{"formula": "cubic nickel monoaluminide", "sg": "Pm3̄m, no. 221", "case": "in tension along [211], other stresses relaxed", "xc": "GGA-PBEsol", "σ_true (tension, ε = 1%) [GPa]": 2.01, "σ_true (tension, ε = 2.5%) [GPa]": 4.58, "σ_true (tension, ε = 5%) [GPa]": 7.93, "σ_true (tension, ε = 7.5%) [GPa]": 10.4, "σ_true (tension, ε = 10%) [GPa]": 12.3, "σ_true (tension, ε = 12.5%) [GPa]": 13.7}
{"formula": "clean Ru(0001) surface", "case": "inhibitor layer of pinacolborane (bound by HBpin → BC6H12O2* + ½ H2), 1.57 nm² cell, 0.6 molecules per nm²", "xc": "r2SCAN+rVV10", "mean B-Ru bond length to the surface [angstrom]": 2.17, "mean O-Ru bond length to the surface [angstrom]": 2.22, "mean C-Ru bond length to the surface [angstrom]": 2.15, "Bader charge of the largest adsorbed moiety of a molecule, averaged over the molecules [e]": -0.56, "μ_cell(inhibited) − μ_cell(uninhibited), positive for the positive end outward [e Å]": 0.83}